DFT results

We ran DFT-r2SCAN on Zn substituting for B in B2CS (space group I-42d) (1 in 32) and found that its length of lattice vector a is 4.176 Å, its c-axis length is 8.256 Å, its avg. dopant–NN distance (2 neighbors) is 1.933 Å and its relative change in mean atomic volume is 2.017 %.

When the (001) surface of Cu2Pd (space group #139) (slab thickness = 8.9 Å) is calculated with vdW-DF-cx, the workfunction is 4.19 eV.

We ran PET-OMat-S (machine-learned potential) on C6NbZr5 (space group #12) and found that its heat of formation is -0.87 eV/atom.

When zinc blende CdTe (space group #216) is calculated with DFT-HSE06, the computed largest energy gap near the Fermi level is 1.573 eV and the computed ε(lowest unoccupied) − ε(highest occupied) is 1.573 eV. When it is measured, the band gap is 1.45 eV (bulk).

When the (100) surface of As2PdZr (space group #129) (slab thickness = 9.7 Å) is calculated with rVV10, the electronic DOS in a window of about ±0.2 eV centered on the Fermi energy is 0.598 states/eV per atom.

When Ni substituting for Zn in CaZnSi (space group P63/mmc) (1 in 8) is calculated with DFT-PBEsol (remark: doubtful), the substitutional energy is 0.07 eV.

When AlLa3Pd6Zn2 (space group #164) is calculated with DFT-HSE06, the computed band gap is 0.00 eV.

We ran DFT-PBEsol on InAl4P5 (space group I-4) (remark: doubtful) and found that its me* is 0.33 m_e.

When the V(Sb)^{0} defect (next to 3 Al and 1 Ga) in Al3Ga4Sb7 (space group #146) (supercell of 28 atoms) is calculated with DFT-HSE06, the computed largest energy gap near the Fermi level is 0.828 eV and the computed ε(lowest unoccupied) − ε(highest occupied) is 0.000 eV.

We ran rev-vdW-DF2 on a sheet of TeP2O6F2 (space group P-3) (1 layer) and found that its heat of formation is -2.02 eV/atom.

When CdSe2Te3Zn4 (space group #8) is calculated with DFT-PBEsol, the lowest optical-branch frequency at the BZ center (negative for an imaginary mode) is 40.67 cm-1.

When Ni5Ta (space group #12) is calculated with DFT-PBEsol, the θD from the mean sound velocity is 428.0 K.